[HSE06] Lu,Nb-codoped polar orthorhombic HfO₂ (Pca2₁) with 3.12% Lu and 3.12% Nb on the cation sites, fully relaxed Hf₃₀LuNbO₆₄ supercell, one special quasi-random structure: mean static k value at fixed strain = 21.4, ε_a at fixed strain (static, long axis) = 18.8, static dielectric constant along b at fixed strain = 23.2, static relative permittivity ε_r along the polar c-axis at constant strain = 22.0
[r²SCAN] polar orthorhombic (Pca21) Hf0.5Zr0.5O2 with Ce on 6.25% of the cation sites, (111) film at +1% biaxial strain, one quasi-random Hf15Zr15Ce2O64 cell (remark: not checked against measurements): mean static k value at fixed strain = 26.1, through-thickness static dielectric constant at fixed strain = 25.5, mean electronic dielectric constant = 5.01, ε_a at fixed strain (static, long axis) = 22.1, static dielectric constant along b at fixed strain = 28.4, static relative permittivity ε_r along the polar c-axis at constant strain = 27.8
[r²SCAN] Zn-doped polar orthorhombic Hf₀.₅Zr₀.₅O₂ (Pca2₁) with Zn on 3.12% of cation sites and charge-compensating vacancies on 1.56% of O sites, (001) epitaxial film, 0% biaxial strain, alloy modeled by one Zr₁₆Hf₁₅ZnO₆₃ SQS (remark: not checked against measurements): mean static k value at fixed strain = 23.7, through-thickness static dielectric constant at fixed strain = 25.5, mean electronic dielectric constant = 4.83, ε_a at fixed strain (static, long axis) = 20.3, static dielectric constant along b at fixed strain = 25.3, static relative permittivity ε_r along the polar c-axis at constant strain = 25.5
[r2SCAN+rVV10] tetragonal (P42/nmc) ZrO2 with Gd on 6.25% of the cation sites and compensating vacancies on 1.56% of the O sites, clamped to the polar phase's (111) plane at -1% biaxial strain, in its own lowest orientation, one quasi-random Zr30Gd2O63 cell (remark: this method missed its lab check): mean static k value at fixed strain = 42.1, clamped static out-of-plane κ for a fourfold axis about 55° to the film normal = 49.1, minimum principal value of the static relative permittivity tensor at fixed strain = 21.1, intermediate principal static dielectric constant (strain-clamped) = 42.7, highest principal static relative permittivity at constant strain = 62.6